Calculated properties

trigonal AuSc3Zn2 [P-3m1] | r²SCAN | formation energy -0.6 eV/atom
Ca3SbP [Cmcm] | r2SCAN+rVV10 | formation energy -1.3 eV/atom
Rb2Cu2NiF6 [C2/m] | r2SCAN+U | formation energy -2.1 eV/atom
orthorhombic BaP4Te2 [Pnma] | r2SCAN+rVV10 | formation energy -0.6 eV/atom
monoclinic AsLa4P2Te [P2/m] | r2SCAN+rVV10 | formation energy -1.9 eV/atom
tetragonal Br5CsTl2Zn [I4/mcm] | r2SCAN+rVV10 | formation energy -1.3 eV/atom
Ni3AuGa2 [P4/mmm] | r²SCAN | formation energy -0.2 eV/atom
orthorhombic Au3Nb10RhTa2 [Pmmm] | r²SCAN | formation energy -0.2 eV/atom
orthorhombic Ag5GaPd6 [Immm] | r²SCAN | formation energy -0.2 eV/atom
monoclinic Ag3Br2F6Hf [C2/m] | r²SCAN | formation energy -2.2 eV/atom
orthorhombic ordered Hf0.25Zr0.75 [Imm2] | r²SCAN | formation energy 0.0 eV/atom
MoH5C9O3F3 [P1] | r2SCAN+rVV10 | formation energy -0.6 eV/atom
orthorhombic HfScSn4 [Amm2] | r²SCAN | formation energy -0.4 eV/atom
tetragonal CaLaSe2 [I4_1/amd] | r2SCAN+rVV10 | formation energy -2.3 eV/atom
monoclinic CuMgO12P4 [C2/c] | r2SCAN+U | formation energy -2.4 eV/atom
orthorhombic CsDySe3Zn [Cmcm] | r2SCAN+rVV10 | formation energy -1.7 eV/atom
tetragonal Ba2MgRh4Sn3 [P-4m2] | r²SCAN | formation energy -0.6 eV/atom
rhombohedral CaGa4Ni2Rh [R-3m] | r²SCAN | formation energy -0.5 eV/atom
monoclinic C9H14BrN [P2_1] | r2SCAN+rVV10 | formation energy -0.2 eV/atom
BaMg2AuZn [I4mm] | r²SCAN | formation energy -0.4 eV/atom
rhombohedral F12K2Rh3Tl [R-3m] | r²SCAN | formation energy -2.1 eV/atom
rhombohedral Ag6Ga8Sn [R-3] | r²SCAN | formation energy 0.1 eV/atom
orthorhombic CaCuGeSi2Sr [Fmmm] | r²SCAN | formation energy -0.6 eV/atom
tetragonal Ga2IrRh [P4/mmm] | r²SCAN | formation energy -0.6 eV/atom
Zr4Fe4Ge7 [I4/mmm] | r²SCAN | formation energy -0.5 eV/atom
monoclinic N6Sr5V2 [C2/c] | r²SCAN | formation energy -1.2 eV/atom
monoclinic ordered Mg0.5Cd0.5Se [Cm] | r2SCAN+rVV10 | formation energy -1.1 eV/atom
tetragonal B4Fe4Hf [P4_2/nmc] | r²SCAN | formation energy -0.3 eV/atom
monoclinic Ag2Br8IrSr [P2/m] | r2SCAN+rVV10 | formation energy -0.9 eV/atom
triclinic CsF8GaPb2 [P-1] | r²SCAN | formation energy -2.8 eV/atom
tetragonal Cl2NdO2Pr [P4mm] | r²SCAN | formation energy -3.4 eV/atom
V16SiC4 [C2/m] | r²SCAN | formation energy -0.4 eV/atom